First-principles data

ordered Sb2Se0.5Te2.5 (P1, No. 1); SevenNet-0+D3(BJ) (machine-learned potential); ΔH_f -0.17 eV atom⁻¹